Simulation summary

According to DFT-r2SCAN, MgPt2Ag (I4/mmm) has a total DOS at the Fermi energy calculated with SOC of 0.35 per eV per atom.